First-principles data

At the r2SCAN+rVV10 level, YInSe$_{3}$ (space group Pnma) shows a G-modulus of 29 GPa and an E of 74 GPa.
According to r2SCAN, Ti2WO6 (space group P21/c) has a G-modulus of 115 GPa and an E of 296 GPa.
At the r2SCAN level, Pd$_{5}$TlAs (space group P4/mmm) shows a G-modulus of 52 GPa and an E of 141 GPa.
At the r2SCAN+rVV10 level, Tm$_{3}$O$_{4}$Cl (space group Cmcm) shows a G-modulus of 36 GPa and an E of 97 GPa.
According to r2SCAN, TaO (space group Pm-3m) has a G-modulus of 180 GPa and an E of 445 GPa.
At the r2SCAN+rVV10 level, TmAgTe2 (space group P-3m1) shows a G-modulus of 22 GPa and an E of 59 GPa.
At the r2SCAN level, Sr$_{6}$UO$_{8}$ (space group Fm$\bar{3}$m) shows a G-modulus of 53 GPa and an E of 133 GPa.
According to r2SCAN, Sc4As2O (space group I4/mmm) has a G-modulus of 58 GPa and an E of 147 GPa.